the step AlCl(ad) + H(ad) → Al(ad) + HCl(ad) on the Al termination of Al₃Ti(110) was studied in rev-vdW-DF2 (remark: this method missed its lab check), where its activation barrier from the separately adsorbed reactants equals 1.96 eV. the reaction N2H4* + F* → NH2NH* + HF* on W(110) was studied in rev-vdW-DF2 (remark: this method missed its lab check; a lower minimum lies just before the saddle), where its activation barrier from the separately adsorbed reactants equals 0.80 eV. cyclo[C(C(CH₂)(CH₃))CHCHC(CH₂)CHCH](ads) + O(ads) → cyclo[C(C(CH)(CH₃))CHCHC(CH₂)CHCH](ads) + OH(ads) on Ru(0001) was studied in optB88-vdW//rev-vdW-DF2 (remark: the same calculation in rev-vdW-DF2 missed its lab check), where its activation barrier from the separately adsorbed reactants equals 1.58 eV. the reaction Rh(EtCp)(cod)* + H* → Rh(cod)* + EtCpH* on Rh(111) (EtCpH: 1-ethylcyclopentadiene, cod: 1,5-cyclooctadiene) was studied in rev-vdW-DF2 (remark: this method missed its lab check; only an estimate, as no saddle converged; further bonds break past the saddle), where its activation barrier from the separately adsorbed reactants equals 0.90 eV. Within rev-vdW-DF2, CHCHCHC* + O* -> CCHCHC* + OH* on Mo (110) (remark: this method missed its lab check) is found to have an activation barrier from the separately adsorbed reactants of 1.34 eV. Within RPBE//rev-vdW-DF2, the reaction Ti(CH3CH(CH2)CH3)Cl3* + H* → TiCl3* + CH3CH(CH3)CH3* on Al-terminated γ-TiAl(110) (remark: a much lower path may exist) is found to have an activation barrier from the separately adsorbed reactants of 1.01 eV. the reaction SiN(CH3)2* + H* → HN(CH3)2* + Si* on Si-terminated TiSi(210) (axes b < c < a) was studied in RPBE//rev-vdW-DF2 (remark: the saddle is only one stage's, and another may be higher; DFT didn't follow the whole path), where its activation barrier from the separately adsorbed reactants equals 1.09 eV. Within optB88-vdW//rev-vdW-DF2, the reaction Si3H8* + Cl* → SiH3SiH2SiH2* + HCl* on Si-terminated C54-TiSi2(111) precovered with 10.3 Cl per nm² (periodic surface cell of 1.36 square nanometres) (remark: the same calculation in rev-vdW-DF2 missed its lab check on clean surfaces' barriers; the surface itself rearranges; the layer rearranges into a lower form than its reference; an adsorbed state may be short-lived; it may split as it lands; the layer has a lower arrangement that the search missed; the barrier may be too high, as the path starts above the reactants' lowest state; may include a further rebuilding of the surface) is found to have an activation barrier from the separately adsorbed reactants of 2.95 eV. CCHCHCHC* + O* -> CCHCHCC* + OH* on Ir (211) was studied in rev-vdW-DF2 (remark: this method missed its lab check), where its activation barrier from the separately adsorbed reactants equals 1.89 eV. Within optB88-vdW//rev-vdW-DF2, the reaction CH3O* + NH3* → CH3OH* + NH2* on N-terminated ε-TaN(10-11) (remark: the same calculation in rev-vdW-DF2 missed its lab check) is found to have an activation barrier from the separately adsorbed reactants of 1.30 eV. the reaction Al(CH3)3* + CuCl* → Al(CH3)3Cl* + Cu* on Cu(111) was studied in r2SCAN+rVV10//rev-vdW-DF2 (remark: the same calculation in rev-vdW-DF2 missed its lab check; the path may rise further; a lower minimum lies just before the saddle; only an estimate, as no saddle converged; the top lies below the separated reactants or products), where its activation barrier from the separately adsorbed reactants equals 0.17 eV.